Computed values

Calculations on the reaction NH3* → NH2* + H* on Ru(10-15) precovered with 1.2 chd per nm² (1.69 nm² cell, chd: 1,3-cyclohexadiene) with harmonic transition-state theory on rev-vdW-DF2 (remark: this method missed its lab check on clean surfaces' barriers) yield a log10(kf/s⁻¹) at 200 °C of 4.2, a log10(kf/s⁻¹) at 300 °C of 5.6, a log10(kf/s⁻¹) at 400 °C of 6.6 and a log₁₀(k_−1/s⁻¹), reverse step, per site with θ = 1 for each reacting adsorbate, T = 300 °C of -0.4.